Calculated properties

HSE06-D3(BJ)//r²SCAN+rVV10 predicts that the etch step (*NH)2(*O)Si(OH) + H2O(g) → (*NH)(*O)Si(OH)2 + *NH2 (H2O breaking the Si-N back bond, with a neighbouring group of the surface as the proton's relay) on Si2N2O (amorphous, surface groups per nm²: 1.7 NH2, 3.4 OH, 3.4 NH) (at the silicon atom that originally has 1.62 and 1.66 Å Si-O bonds and 1.70 and 1.73 Å Si-N bonds, losing the 1.73 Å bond, 1.18 nm² per cell) (remark: not checked against measurements; one patch of a glass that a learned potential made; one site of one small amorphous model; the surface is metastable, as it has a lower form) has an initial-state adsorption energy Ead (negative for binding) of -0.71 eV and an energy of reaction from isolated reactants to product at the most favorable site sampled of -0.89 eV.

ωB97X-D3(BJ) predicts that the pre-reaction complex of the gas-phase ligand exchange WHF5 + BH3 → WH2F4 + BH2F (singlet spin state) has a ΔS with respect to the free reactants at 298 K and 1 bar of -170.4 J/(mol K), a W···B separation in the additional bonding contact between the reactants of 2.43 Å, a bond order (Mayer) of the additional W···B bonding interaction between the reactants of 0.46, a H···B separation in the additional bonding contact between the reactants of 1.28 Å, a bond order (Mayer) of the additional H···B bonding interaction between the reactants of 0.50 and a Hirshfeld charge of the first reactant fragment of 0.13 e.

RPBE on rescaled r²SCAN geometries predicts that the bound Cl–vacancy pair, with the vacancy on the Nb site, in NbB2 (space group P6/mmm) (10 B and 2 Nb around the Cl atom, energy to form the vacancy counted, Cl2 gas as the Cl source, removed Nb placed in a pure Nb reservoir) (remark: not checked against measurements; the real crystal is probably full of vacancies, unlike this ideal one) has a heat of solution without zero-point correction of 7.62 eV and an energy of solution corrected for zero-point vibrations using r2SCAN frequencies of 7.65 eV.

transition-state theory with Eckart tunneling on PW6B95-D3(BJ)//ωB97X-D3(BJ) gives the gas-phase proton-transfer reaction Hf(CH3O)2(OH)2 + H2O → Hf(CH3O)(OH)3 + CH3OH (remark: the same calculation in ωB97M-V missed its lab check on rates; overstated, as the saddle lies below the reactants) a log10 of the high-pressure-limit rate constant (cm³ molecule⁻¹ s⁻¹) at 100 °C of -14.2, a log10 of the high-pressure-limit rate constant (cm³ molecule⁻¹ s⁻¹) at 200 °C of -14.2, a log10 of the high-pressure-limit rate constant (cm³ molecule⁻¹ s⁻¹) at 300 °C of -14.1 and a log10 of the high-pressure-limit rate constant (cm³ molecule⁻¹ s⁻¹) at 400 °C of -14.1.

HSE06 on r²SCAN geometries gives an O atom (bonded to 3 In and 1 Zn; 3.18 Å from the defect) at an O vacancy with one H 4.2 Å away (charge -1; as H on metal; the missing O was bonded to 2 In and 2 Zn; the metals nearest to the vacant site are In at 1.6 Å, Zn at 2.0 Å, Zn at 2.5 Å, In at 3.1 Å and Zn at 3.3 Å) in amorphous In-Zn mixed oxide with a molar In-to-Zn ratio of 1:2 (remark: such values missed their lab check; a learned potential made the glass; it may ionize in a larger cell; metals trap two of the electrons, and in HSE06 such forms are almost never as stable as charge +1) a ¹⁷O quadrupole coupling constant (C_Q) of 1.97 MHz.

LAK on r²SCAN geometries predicts that a Zn atom (neighbours O at 1.86, 1.96, 1.97 and 2.11 Å; nearest metal Zn at 2.68 Å; 3.55 Å from the defect) at interstitial H (charge +1; as a hydroxyl; nearest metals Ga at 2.3 Å, In at 2.6 Å, Ga at 2.8 Å, Ga at 2.8 Å and Ga at 2.9 Å) in amorphous 1:2:1 indium-gallium-zinc oxide (remark: such values missed their lab check; a learned potential made the glass) has a ⁶⁷Zn quadrupole coupling constant (C_Q) of -28.9 MHz and a quadrupolar asymmetry parameter ηQ of 0.69.

PBEsol on HSE06 geometries gives the Sn–S complex (Sn_Hf–S_O) in monoclinic HfO2 (charge +1, spin 1/2, on the O site with 3 Hf at a mean 2.08 Å, about C1 symmetry, nucleus: Hf with 6 O at 2.06 to 2.18 Å and 1 S at 2.48 Å, 2.48 Å from the atom with the most spin) (remark: this charge is never the stable one; the isotropic part lacks core polarization) an A_iso(¹⁷⁷Hf) of -6.91 MHz and a dipolar ¹⁷⁷Hf hyperfine coupling constant T (A∥ = a_iso + 2T) of -0.47 MHz.

r²SCAN ΔSCF gives the H–Al complex (H_i–Al_La) in hexagonal La2O3 (space group P-3m1) (charge -1, atom: O with 5 La at 2.41 to 2.87 Å, 3.6 Å from the defect) (remark: such values missed their lab check) an O 1s XPS chemical shift vs. the equivalent site in the defect-free crystal of -0.37 eV, an O 1s core-level binding energy shift relative to the average over O sites in the perfect crystal of -0.63 eV, an initial-state O 1s binding-energy shift with respect to the corresponding site in the pristine crystal of -0.43 eV and a core-hole screening component of the oxygen 1s XPS chemical shift vs. the same crystallographic site in the defect-free crystal of 0.06 eV.

a collision-limit estimate on r²SCAN-D4//PBE0-D3(BJ) predicts that the gas-phase reaction WCl5(NMe2) → WCl5 + NMe2 (remark: not checked against measurements; spin-orbit coupling is treated only roughly) has a log₁₀ of the upper-bound high-pressure-limit rate coefficient in s⁻¹ at 300 °C of 0.4.

r2SCAN predicts that a Ga atom (bonded to 4 O; 3.35 Å from the defect) at an O vacancy with one H 2.1 Å away (charge -1; as H on metal; the missing O was bonded to 2 In, 1 Ga and 1 Zn; the metals nearest to the vacant site are In at 1.3 Å, In at 2.1 Å, Ga at 2.3 Å, Zn at 2.7 Å and Ga at 3.4 Å) in amorphous InGaZnO4 cooled from the melt at 3 K/ps (remark: not checked against measurements; a learned potential made the glass; metals trap two of the electrons, and in HSE06 such forms are almost never as stable as charge +1; without the cell's charged background, about 0.2 eV higher per unit of positive charge; with the core hole its sign may differ) has an initial-state Ga 1s core-level shift (CLS) from the mean Ga binding energy in the defect-free film of 0.24 eV and a change in the atom's initial-state Ga 1s binding energy on introducing the defect of 0.24 eV.

HSE06 ΔSCF on r²SCAN geometries gives the H–P complex (H_i–P_Te) in CdTe (charge 0, atom: Te with 4 Cd at 2.77 to 2.87 Å, 3.9 Å from the defect) (remark: such values missed their lab check, which had only other elements) a binding-energy shift of the Te 3d photoemission peak from its position in the defect-free material of 0.15 eV.

RPBE on r²SCAN geometries gives a Na interstitial defect in Ta2AlC (space group P6_3/mmc) (remark: not checked against measurements; it pushes an atom of Al off its site) an E_sol(Na) vs. bulk Na of 4.80 eV.

G0W0 from r²SCAN + r²SCAN relaxation energies predicts that a substitutional Pb impurity at the Mg site in MgAl2O4 spinel (space group Fd-3m) (remark: spin-orbit coupling matters here, and is left out; the host's gap may be too narrow; not converged with the cell's size; not checked against measurements) has a (+2/+1) CTL above the VBM of 3.20 eV and a (+1/0) CTL above the VBM of 3.96 eV.

harmonic transition-state theory on RPBE//rev-vdW-DF2 predicts that CH3CH2OH(ads) → CH3CH2O(ads) + H(ads) on Ru(0001) with 1.3 nm⁻² of preadsorbed 2,3-dimethylbutadiene (1.59 nm² cell, dmbd: 2,3-dimethylbutadiene) (remark: any barrier to entering the layer is left out) has a log10 of the reactive sticking coefficient at 300 °C, neglecting site blocking by the layer of -10.5.

RPBE//rev-vdW-DF2 predicts that the reaction SiF3CH3* → SiF2CH3* + F* on Si-terminated ZrSi2(021) (axes c < a < b) (remark: DFT didn't follow the whole path; the reactant is unbound in this method, so this means little) has an ETS − EIS, with the adsorbed reactant as initial state of 0.80 eV.

ωB97M-V/SMD//B3LYP-D4 predicts that the aqueous cleavage of the Sn-O bond of Sn(CH3)2(OH)-OSn(OH)2CH3 (a cluster model of a tin-oxo resist) by acid hydrolysis with H3O⁺ (3 further explicit waters, etchant at 1 mol/L, hydrolysis) (remark: this method missed its lab check; no saddle was found, so a constrained structure stands in for it; includes the metal's uptake of water; the metal may hold too few waters; forms with a further bridge, which can be much lower, were left out) has a ΔG‡ (Sn–O cleavage, 25 °C, vs. separated reactants) of 0.3 kJ/mol.